hybrid DFT (HSE06) predicts that a nickel atom occupying a platinum lattice site in orthorhombic PtCaGe [Imm2, #44] (sublattice concentration 1/8) has a density of states within about 0.4 eV of the Fermi level of 0.309 states/eV per atom.
r2SCAN+rVV10 predicts that a neutral tin-on-cobalt antisite in monoclinic Sn7Co2La3 [P2/m, #10] (24 atoms per supercell) has a density of states within about 0.4 eV of the Fermi level of 0.463 states/eV per atom.